1. aqueous-phase Sn–O bond breaking by the OH⁻ anion in tin silicate modeled by the Sn(OH)₃-OSi(OH)₃ cluster, extra explicit H2O: 3, etchant: 1 mol/L, reaction type: hydrolysis: ωB97M-V/C-PCM//B3LYP-D4 (remark: this method missed its lab check; includes the metal's uptake of water; the metal may hold too few waters; forms with a further bridge, which can be much lower, were left out) Gibbs energy of the reactant complex relative to the separated reactants (25 °C) -117.5 kJ/mol, Gibbs energy of the product complex relative to the separated reactants (25 °C) -96.3 kJ/mol
2. decomposition of surface-bound Ta(CO)₂ to surface-bound Ta(CO) and CO on silicon-terminated TaSi₂(10-12): RPBE//rev-vdW-DF2 (remark: this method puts whole depositions too far uphill; the surface itself rearranges) reaction energy (each species adsorbed separately) 0.23 eV